{"formula": "Al4N3F3", "sg": "C2", "case": "+2% biaxial strain in the (001) plane, other dimensions held", "xc": "DFT-PBEsol", "electron effective mass [m_0]": 0.32}
{"formula": "RbKPtI6", "sg": "F-43m", "case": "+1.5% uniaxial strain parallel to [111]", "xc": "DFT-PBE", "remark": "doubtful: the gap is so narrow that the bands may be inverted", "electron effective mass [m_0]": 0.30}